Simulation summary

[DFT-r2SCAN] KHf2BTe2 (P-3m1): volume = 24 Å³/atom
[r²SCAN+U] Rh2MoO6 (P42/mnm): highest magnetic moment on any atom = 0.69 Bohr magnetons, magnetic polarization J = 0.00 T, modulus of the electron spin polarization P(EF) = 67 %
[r²SCAN+rVV10] LaAcN2 (Cm): magnetic moment = 0.0 μB/atom
[DFT-r2SCAN] Nb3Ru(221) surface (P4/mmm): work function = 4.4 eV
[DFT-r2SCAN] ZrGa2Si (Cmcm): ΔHf = -0.4 eV/atom
[DFT-HSE06] NaLi5MgTe4 (C2/c): theoretical E_gap = 3.4 eV
[DFT-r2SCAN] CdAlSbSe (R3m): ε_elec from r2SCAN = 8.20
[DFT-r2SCAN] Ti2Si (I4/mcm): magnetic moment = 0.0 μB/atom
[r²SCAN+U+rVV10] WO3 (tungsten(VI) oxide) (P21/c): ΔHf = -2.2 eV/atom [experiment: WO3 (yellow, P21/c): formation enthalpy -840 kJ/mol (298 K)]
[DFT-r2SCAN] YZrRe3Os(11-20) surface (P63mc): surface formation energy = 2.6 J/m2
[DFT-HSE06] CdAs2 (cadmium diarsenide) (I4122): theoretical min. direct gap = 1.50 eV, theoretical energy gap including spin-orbit interaction = 0.92 eV [experiment: band gap 1.0 eV (approximate value, crystalline)]
[HSE06 with spin-orbit coupling] Na2Pb2TeSe2 (R3m): HSE06 direct–fundamental gap difference including SOC = 0.11 eV, HSE06 energy gap without minus with spin-orbit interaction = 0.54 eV
[DFT-r2SCAN] Y3Sc2Al3O12 garnet: density = 4.46 g/cc, energy above the lowest-energy combination of other phases = -14 meV per atom, cohesive energy = 6.97 eV/atom
[DFT-r2SCAN] Li2AcInSe4 (Ama2): volume = 26 Å³/atom
[DFT-r2SCAN] CoAl6Ge2 (P-62m): lowest energy change on exchanging the positions of two dissimilar atoms = 0.75 eV
[DFT-r2SCAN] MoTeO6 (Pc), Cu interstitial defect: excess volume of the cell with one added Cu atom over the pristine cell = 15.6 Å^3, change in total magnetic moment of the cell on adding one Cu atom = 0.00 Bohr magnetons
[the study of a defect (r²SCAN, against HSE06's band edges)] SrSc2O4 (Cmcm), N on O's site: energy of formation of the defect with the Fermi energy at the gap centre, in the growth limit that favours it = 1.49 eV
[r²SCAN+U] NiTc2O8 (P-3c1) (remark: the magnetic order is undecided): magnetic moment = 0.2 μB/atom
[DFT-r2SCAN] ScIn(BO3)2(01-12) surface (R-3): surface formation energy = 1.1 J/m2
[G₀W₀@r²SCAN (with r²SCAN's spin-orbit coupling added)] Li2SbAsO4F4 (P-1): theoretical G0W0+SOC direct band gap = 5.59 eV, theoretical difference between the direct and fundamental band gaps (G0W0+SOC) = 0.04 eV
[r²SCAN+rVV10] RbGa3 (I-4m2): theoretical E_gap = 0.4 eV
[DFT-r2SCAN] CsPd2Cu4P2 (P4/mmm): volume = 19 Å³/atom
[DFT-PBEsol] Mg5Ta4O15 (P1): density = 6.86 g/cc, energy above the lowest-energy combination of other phases = 39 meV per atom
[DFT-r2SCAN] Ag2Pd2O7 (Pmmm): density = 5.88 g/cc, energy above the lowest-energy combination of other phases = 152 meV per atom, cohesive energy = 3.26 eV/atom, Fermi-level density of states = 0.32 per eV per atom